crystal & space group & method & result \\
\hline
CaLuO₂(NO₂) & Cmm2 & hybrid DFT (HSE06) & computed band gap 3.2 eV \\
Ta-Ni-Ir compound TaNi₂Ir & Cmcm & DFT (r2SCAN) & density 15.65 g/cm³; energy above competing phases -19 meV/atom; cohesive energy 6.59 eV/atom; states at Fermi level 0.28 per eV per atom \\
GdZnCl₅ (gadolinium zinc chloride) & P4/n & DFT (r2SCAN) & net magnetic moment 0.0 μB per atom \\
NiZnGe & Pnma & DFT (r2SCAN) & density 7.64 g/cm³; energy above competing phases 19 meV/atom; cohesive energy 3.53 eV/atom; states at Fermi level 0.40 per eV per atom \\
beta-SnB₄O₇ & - & DFT (r2SCAN) & volume 9 Å³ per atom \\
LaSbTe & Pnma & r2SCAN+rVV10 & density 6.87 g/cm³; energy above competing phases -97 meV/atom; cohesive energy 4.67 eV/atom; states at Fermi level 0.05 per eV per atom \\
MnSO4 & I41/amd & r2SCAN+U & computed least direct gap 5.65 eV \\
CaLuAgTe₃ (calcium lutetium silver telluride) & R3m & hybrid DFT (HSE06) & computed band gap 1.5 eV \\
MnTcO₄ (manganese technetium oxide) & I4₁md & r2SCAN+U & density 5.68 g/cm³; energy above competing phases 22 meV/atom; states at Fermi level 0.19 per eV per atom \\
Dy-Rh-Be compound DyRhBe & P6₃/mmc & DFT-PBE & volume 18 Å³ per atom \\
CsBiTa2O7 & Pmm2 & DFT (r2SCAN) & formation energy -2.6 eV per atom \\
Rb₂ScBr₃Cl₂ & Fmm2 & DFT-PBE & density 2.65 g/cm³; energy above competing phases 31 meV/atom; cohesive energy 3.48 eV/atom \\
La₂SnSe₄ (lanthanum tin selenide) & I-42d & r2SCAN+rVV10 & density 6.35 g/cm³; energy above competing phases 40 meV/atom; cohesive energy 5.03 eV/atom \\
CsRbGeF₆ & F-43m & hybrid DFT (HSE06) & computed band gap 8.6 eV \\
Co2ZrIn & Fm-3m & DFT (r2SCAN) & density 8.61 g/cm³; energy above competing phases -35 meV/atom; cohesive energy 4.69 eV/atom; states at Fermi level 0.28 per eV per atom \\
Pd₃Ge (palladium germanide) & Pnma & the RPA on formation and cohesion (on PBEsol's orbitals) & cohesive energy by the RPA 4.03 eV per atom; formation energy by the RPA -0.46 eV per atom \\